(001)-oriented AuSrBaGe2Si surface (space group Fmmm), top layer a half-occupied layer of Ba, then 2 Ge; r2SCAN; outward shift δz of outer Ba atoms with respect to mid-slab 0.03 Å
(100)-oriented Co2Ho3Ge3 surface (space group Cmcm), top layer Co2Ho3Ge3, then Co2Ho3Ge3; r2SCAN; outward shift δz of outer Ho atoms with respect to mid-slab -0.05 Å; outward shift δz of outer Co atoms with respect to mid-slab -0.08 Å
(103)-oriented Ag3La2Ca surface (space group P4/mmm), top layer Ag3La2Ca, then Ag3La2Ca; r2SCAN; outward shift δz of outer La atoms with respect to mid-slab 0.09 Å; outward shift δz of outer Ca atoms with respect to mid-slab -0.03 Å
(114)-oriented In3AgP2Se2 surface (space group P-4m2), top layer In3AgP2Se2, then In3AgP2Se2; r²SCAN+rVV10; outward shift δz of outer P atoms with respect to mid-slab 0.19 Å; outward shift δz of outer Ag atoms with respect to mid-slab -0.58 Å
(10-10)-oriented AlB2-type MoB2 surface, top layer a half-occupied layer of Mo, then B; r2SCAN; outward shift δz of outer Mo atoms with respect to mid-slab -0.35 Å
(201)-oriented Ti4C3O surface (space group Cmmm), top layer Ti4C3O, then Ti4C3O; r2SCAN; outward shift δz of outer C atoms with respect to mid-slab 0.04 Å; outward shift δz of outer O atoms with respect to mid-slab -0.05 Å
YNiSi2 (space group Cmcm), (001) surface, ending in YNiSi2 over YNiSi2; r2SCAN; outward shift δz of outer Y atoms with respect to mid-slab -0.03 Å; outward shift δz of outer Ni atoms with respect to mid-slab -0.01 Å; outward shift δz of outer Si atoms with respect to mid-slab 0.04 Å
(100)-oriented cotunnite-type EuCl2 surface, top layer Cl, then Cl; r²SCAN+rVV10; outward shift δz of outer Cl atoms with respect to mid-slab -0.22 Å
(10-11)-oriented hcp Cd surface (space group P6_3/mmc), top layer Cd, then Cd; r2SCAN; outward shift δz of outer Cd atoms with respect to mid-slab -0.57 Å
(101)-oriented Pd2GdSi surface (space group Pnma), top layer Gd, then Gd and Pd2Si; r2SCAN; outward shift δz of outer Gd atoms with respect to mid-slab -0.15 Å
(101)-oriented Al2CoFe surface (space group I4/mmm), top layer a half-occupied layer of Fe, then Al; r2SCAN; outward shift δz of outer Fe atoms with respect to mid-slab -0.22 Å
HoCoGe2 (space group Cmcm), (110) surface, ending in Ho over Ge; r2SCAN; outward shift δz of outer Ho atoms with respect to mid-slab -0.39 Å
(100)-oriented CoFe5Ge6 surface (space group P2/m), top layer a half-occupied layer of FeCo, then FeGe3; r2SCAN; outward shift δz of outer Fe atoms with respect to mid-slab -0.20 Å; outward shift δz of outer Co atoms with respect to mid-slab -0.34 Å
(20-1)-oriented SnY2Se4 surface (space group C2/m), top layer Se, then Y; r²SCAN+rVV10; outward shift δz of outer Se atoms with respect to mid-slab 0.13 Å
(010)-oriented Cu2GeO3 surface (space group Cc), top layer O, then Cu; r2SCAN; outward shift δz of outer O atoms with respect to mid-slab -0.30 Å
(100)-oriented A15 AuV3 surface (space group Pm-3n), top layer a half-occupied layer of V, then V2Au; r2SCAN; outward shift δz of outer V atoms with respect to mid-slab -0.09 Å
TbCu4Al8 (space group I4/mmm), (110) surface, ending in half a plane of TbCu2 over 2 Al; r2SCAN; outward shift δz of outer Cu atoms with respect to mid-slab -0.32 Å; outward shift δz of outer Tb atoms with respect to mid-slab -0.17 Å
(10-10)-oriented Ga4BaO7 surface (space group P6_3/m), top layer BaGa2O4, then Ga4O6; r2SCAN; outward shift δz of outer Ba atoms with respect to mid-slab -0.03 Å; outward shift δz of outer Ga atoms with respect to mid-slab -0.26 Å; outward shift δz of outer O atoms with respect to mid-slab 0.06 Å
(101)-oriented Mn2BaGe2 surface (space group I4/mmm), top layer Ge, then Mn; r2SCAN; outward shift δz of outer Ge atoms with respect to mid-slab -0.12 Å
BaCu(PO4)F (space group P212121), (100) surface, ending in O over O; r2SCAN; outward shift δz of outer O atoms with respect to mid-slab 0.02 Å
(101)-oriented Sn2AuLi2 surface (space group I4_1/amd), top layer Sn, then Li; r2SCAN; outward shift δz of outer Sn atoms with respect to mid-slab -1.19 Å
(0001)-oriented W2N surface (space group P6_3/mmc), top layer a half-occupied layer of N, then W; r2SCAN; outward shift δz of outer N atoms with respect to mid-slab -0.32 Å
(010)-oriented heterosite FePO4 surface, top layer O, then FePO2; r²SCAN+U; outward shift δz of outer O atoms with respect to mid-slab 0.02 Å
Tb2Mo3Si4 (space group P21/c), (001) surface, ending in half a plane of Mo over Tb; r2SCAN; outward shift δz of outer Mo atoms with respect to mid-slab -0.32 Å